DFT results

1. O vacancy holding one H in amorphous In-Zn oxide (In:Zn = 1:5), mean over sites: DFT-r2SCAN (remark: a learned potential made the glass; not checked against measurements; leaves out levels buried in the valence band, so may be too shallow; some of its traps are shallow in r2SCAN, and may ionise in a larger cell) ε_def − E_CBM (occupied Kohn-Sham level), q = -1 0.14 eV